formula  method  acceptor transition level relative to the VBM [eV]
BAs (dopant: Be, doping density: 10^19.34/cm³, growth: 875 °C at anion share 0)  HSE (25% exact exchange, 33% in cubic BN)  0.0488